* amorphous SiO2 with 4.1 OH/nm², reaction O-H* + HfCp(OMe)3 → O-Hf(C5H5)(OMe)2* + MeOH (HfCp(OMe)3 = (cyclopentadienyl)trimethoxohafnium) at a full inhibitor layer of bis(dimethylamino)dimethylsilane (bound by SiMe2(NMe2)2 + H* → SiC4H12N* + C2H7N; 2.1 per nm²), less one molecule per cell,, 1.45 nm² cell, gas at 10 Pa: transition-state theory on rev-vdW-DF2//r2SCAN+rVV10 (remark: not checked against measurements; one patch of a glass that a learned potential made; the reference layer relaxed to a lower form; the slab has a lower form; with estimated vibrations) Arrhenius activation energy of the reaction from the adsorbed state (250 °C) 0.31 eV, log10 of the rate constant of the reaction from the adsorbed state in s⁻¹ (250 °C) 6.1, log10 of the reverse rate constant in s⁻¹ (250 °C) 10.5, log10 of the reaction probability per collision (250 °C) -5.7